We ran GGA-PBE on a neutral silicon vacancy (site 5 of 5) in SnCSi14 [P-42m] (32-atom cell, chemical potentials of the pure elements) (remark: doubtful: it includes the strain energy of another functional's geometry) and found that its formation energy E_f is 1.42 eV.
We ran r2SCAN meta-GGA on neutral sulfur on the tin site (site 3 of 5) in CdSn5S6 [Pm] (24-atom cell, chemical potentials of the pure elements) (remark: doubtful: it includes the strain energy of another functional's geometry) and found that its formation energy E_f is 1.74 eV.
We ran PBE+D3(BJ) on a neutral sulfur vacancy (site 4 of 4) in Sn4S5Se2Te [Cm] (24-atom cell, chemical potentials of the pure elements) (remark: doubtful: it includes the strain energy of another functional's geometry) and found that its formation energy E_f is 1.48 eV.
We ran GGA-PBEsol on a neutral interstitial nitrogen atom in fcc Cu (27-atom cell, chemical potentials of the pure elements) (remark: doubtful) and found that its formation energy E_f is 1.95 eV.
When a neutral zirconium interstitial in Hf2Zr3Pb [P-6m2] (24-atom cell, chemical potentials of the pure elements) is calculated with GGA-PBEsol, the formation energy E_f is 3.89 eV.
We ran PBEsol+D3(BJ) on neutral silicon on the tin site in SnSiS2Se2 [C2] (biaxial ε∥ = +3% on (001) ≡ {110}_tet, 30 atoms/cell, μi from the pure elements) (remark: doubtful: it includes the strain energy of another functional's geometry) and found that its formation energy E_f is -0.26 eV.
When a neutral Si vacancy (5-fold site) in BaPtSi3 [I4mm] (25-atom cell, from the pure elements) is calculated with r2SCAN meta-GGA, the formation energy E_f is 0.92 eV.
We ran PET-OMat-S (machine-learned potential) on a neutral germanium vacancy (site 2 of 4) in SnGe4STe4 [Cm] (30-atom cell, chemical potentials of the pure elements) (remark: doubtful: it includes the strain energy of another functional's geometry) and found that its formation energy E_f is 0.58 eV.